| Crystal | Symmetry | Theory | Resistivity times mean free path [10⁻¹⁶ Ω m²] | Resistivity times mean free path, along the best axis [10⁻¹⁶ Ω m²] | Resistivity times mean free path, along the worst axis [10⁻¹⁶ Ω m²] | Spin polarisation of the current, negative for the minority spin [%] |
|---|---|---|---|---|---|---|
| Pd3Si | Pnma | r2SCAN meta-GGA | 31.9 | 28.4 | 35.5 | 0.00 |
| tetragonal Fe$_3$Si$_4$B | I4/mcm | r2SCAN meta-GGA | 29.6 | 23.7 | 59.6 | -67 |